crystal  symmetry  system  method  remark  result
orthorhombic SnPb₄SeTe₄  #44  uniaxial strain ε = -1.2% along [001]  PBE  -  maximum first-shell bond length around tin 3.241 Å; ⟨ε_⊥⟩ 0.292 %
orthorhombic SnCsClI₂  #47  -  PBEsol  -  maximum first-shell bond length around tin 2.717 Å
monoclinic ordered Sn₀.₂₅Si₀.₂₅Ge₀.₅  #6  (100) plane strained biaxially by +0.75%  r2SCAN  -  maximum first-shell bond length around tin 2.659 Å; strain perpendicular to the (100) plane -0.398 %
monoclinic Sn₂Cu₃Ni₃  #6  uniaxial strain ε = -1% along [001]  PBE  -  maximum first-shell bond length around tin 2.776 Å; ⟨ε_⊥⟩ 0.327 %
monoclinic PtP₂SnSe₆  #5  uniaxial strain ε = -1% along [001]  rev-vdW-DF2  -  maximum first-shell bond length around tin 3.269 Å; ⟨ε_⊥⟩ 0.149 %
orthorhombic Sn₂GePb₅  #25  (001) plane strained biaxially by +2%  PBEsol  -  maximum first-shell bond length around tin 2.939 Å; strain perpendicular to the (001) plane -2.603 %
monoclinic Sn₂NiCuAg₄  #6  (010) plane strained biaxially by -3.6%  PBEsol  doubtful  maximum first-shell bond length around tin 2.941 Å
monoclinic Sn₂NiAg₅  #6  (100) plane strained biaxially by -0.5%  PBEsol  -  maximum first-shell bond length around tin 3.061 Å; strain perpendicular to the (100) plane 0.648 %